* Ti$_4$GeC$_3$ MAX phase(0001) slab: r2SCAN meta-GGA specific surface energy 2.61 J m-2